First-principles data

Rb2CuFeCl6 (P-3m1) by r²SCAN+rVV10 -> density 3.43 g/cm³, E_hull (compound itself excluded from the hull) -13 meV atom⁻¹, E_coh 3.43 eV/atom
LiLaGdTe3 (#63) by DFT-PBE -> density 6.27 g/cm³, E_hull (compound itself excluded from the hull) 32 meV atom⁻¹, E_coh 4.18 eV/atom, density of states at the Fermi energy 1.03 per eV per atom
BaCuSe2 (#64) by DFT (r2SCAN) -> density 6.05 g/cm³, E_hull (compound itself excluded from the hull) 90 meV atom⁻¹, E_coh 3.96 eV/atom
Li3TiV3O8 (#166) by r²SCAN+U -> density 3.98 g/cm³, E_hull (compound itself excluded from the hull) 35 meV atom⁻¹